crystal  symmetry  system  method  result
Co2Rh4Ni5  P-1  -  DFT-HSE06  density of states within about 0.4 eV of the Fermi level 0.401 states/eV per atom; spin polarisation near the Fermi level -25.74 %; largest spin moment on one atom 2.286 μB
SrPt2Cd4  P42/mnm  Pd substituting for Pt, 1 in 8  DFT-PBEsol  density of states within about 0.4 eV of the Fermi level 0.365 states/eV per atom